Compound, Space group, Method, Calculated density [g/cm^3], Formation energy with respect to competing phases [meV/atom], Cohesive energy (E_coh) [eV atom⁻¹], Fermi-level density of states [per eV per atom]
orthorhombic AuCu2Ge, "Pmma, No. 51", r2SCAN meta-GGA, 10.41, 37, 3.77, 0.23